DFT results

When the gas-phase reaction Ru(EtCp)(dmpd) → Ru(EtCp) + dmpd (dmpd: 2,4-dimethylpentadienyl) is calculated with ωB97M(2)//PBE0-D3(BJ) (remark: not checked against measurements; far from the other functionals), the reaction enthalpy at 298 K is 561.3 kJ/mol.
We ran PW6B95-D3(BJ)//ωB97X-D3(BJ) on the gas-phase reaction Hf(N(CH3)2)3Cp + HOSiH2OSiH2OH → Hf(OSiH2OSiH2OH)(N(CH3)2)2Cp + HN(CH3)2 (second reactant: a molecular model of a pair of neighbouring silanols; surface modeled: silica) (remark: not checked against measurements) and found that its reaction enthalpy at 298 K is -125.9 kJ/mol.
We ran ωB97M-V//PBE0-D3(BJ) on the gas-phase reaction Ga(OEt)3 + NH3 → Ga(NH2)(OEt)2 + EtOH (remark: not checked against measurements) and found that its reaction enthalpy at 298 K is 17.5 kJ/mol, its Gibbs energy of reaction at 298 K and 1 bar is 7 kJ/mol, its Gibbs energy of reaction at 500 K and 1 bar is -3 kJ/mol and its Gibbs energy of reaction at 700 K and 1 bar is -14 kJ/mol.
We ran ωB97M-V//PBE0-D3(BJ) on the gas-phase reaction SnH3(NEt2) → SnH2 + HNEt2 (remark: not checked against measurements) and found that its reaction enthalpy at 298 K is 61.6 kJ/mol, its Gibbs energy of reaction at 298 K and 1 bar is 16 kJ/mol, its Gibbs energy of reaction at 500 K and 1 bar is -16 kJ/mol and its Gibbs energy of reaction at 700 K and 1 bar is -46 kJ/mol.
When the gas-phase insertion pathway from NbI5 + SiF2 to Nb(SiF2I)I4 is calculated with r2SCAN-D4//ωB97X-D3(BJ) (remark: the same calculation in ωB97M-V missed its lab check on transition metals' reaction enthalpies), the reaction enthalpy at 298 K is -142.0 kJ/mol.
We ran r2SCAN-D4//ωB97X-D3(BJ) on the gas-phase reaction Hf(N(CH3)2)3Cp + SiH3NHSiH3 → Hf(N(SiH3)2)(N(CH3)2)2Cp + HN(CH3)2 (second reactant: a molecular model of an imide bridge; surface modeled: silicon nitride) (remark: not checked against measurements) and found that its reaction enthalpy at 298 K is -35.7 kJ/mol.
We ran PW6B95-D3(BJ)//ωB97X-D3(BJ) on the gas-phase oxidative addition Ir(hfac)(CO)2 + H2 → IrH2(hfac)(CO)2 (hfac: hexafluoroacetylacetonate) (remark: the same calculation in ωB97M-V missed its lab check on transition metals' reaction enthalpies) and found that its reaction enthalpy at 298 K is 3.6 kJ/mol.
We ran ωB97M(2)//PBE0-D3(BJ) on the gas-phase reaction Si(NMe2)3(NiPr2) → SiH(NMe2)3 + iPrN=CMe2 (remark: not checked against measurements) and found that its reaction enthalpy at 298 K is 120.6 kJ/mol.
We ran ωB97M(2)//PBE0-D3(BJ) on the gas-phase reaction Mo(OtBu)6 + NH3 → Mo(NH2)(OtBu)5 + tBuOH (remark: not checked against measurements) and found that its reaction enthalpy at 298 K is 41.7 kJ/mol.
When the gas-phase insertion pathway from TiBr4 + SiF2 to Ti(SiBrF2)Br3 is calculated with PW6B95-D3(BJ)//ωB97X-D3(BJ) (remark: the same calculation in ωB97M-V missed its lab check on transition metals' reaction enthalpies), the reaction enthalpy at 298 K is -61.1 kJ/mol.
We ran r2SCAN-D4//ωB97X-D3(BJ) on the gas-phase reaction SiCl4 + H2O2 → SiCl3OOH + HCl and found that its reaction enthalpy at 298 K is -8.7 kJ/mol.
We ran PW6B95-D3(BJ)//ωB97X-D3(BJ) on the vapor-phase abstraction reaction of Hf(CH3O)4 with hydrogen atoms producing Hf(CH3O)3(HCHO) and H2 (remark: the same calculation in ωB97M-V missed its lab check on transition metals' reaction enthalpies) and found that its reaction enthalpy at 298 K is -43.4 kJ/mol.
When the gas-phase reaction GaMe2Cl + H2O → GaMe2(OH) + HCl is calculated with CCSD(T)//PBE0-D3(BJ) (remark: not checked against measurements), the reaction enthalpy at 298 K is 61.6 kJ/mol.
We ran CCSD(T)//ωB97X-D3(BJ) on the gas-phase ligand-exchange reaction TiBr4 + AlCl3 → TiBr3Cl + AlBrCl2 (remark: not checked against measurements) and found that its reaction enthalpy at 298 K is 4.5 kJ/mol.
We ran optB88-vdW//PBE0-D3(BJ) on the gas-phase reaction CH3CH(CH3)CHC(CH3)CH3 → CH3C(CH3)CHC(CH3)CH3 + H (remark: not checked against measurements) and found that its reaction enthalpy at 298 K is 337.9 kJ/mol.
We ran optB88-vdW//PBE0-D3(BJ) on the gas-phase reaction Al(CH3CH(CH2)CH3)F2 → Al(CH3CH(CH2)CH3)F + F (remark: not checked against measurements) and found that its reaction enthalpy at 298 K is 657.4 kJ/mol.